At the r2SCAN level, HfTaPd10 (C2/m) shows a lowest optical phonon at the zone centre (negative if imaginary) of 70.87 cm⁻¹.